DFT results

the reaction SiClF* → SiF* + Cl* on Ni/Si-terminated NiSi(010) (axes b < a < c)
functional: RPBE//rev-vdW-DF2
remark: the surface itself rearranges
Ea from the adsorbed reactant: 0.43 eV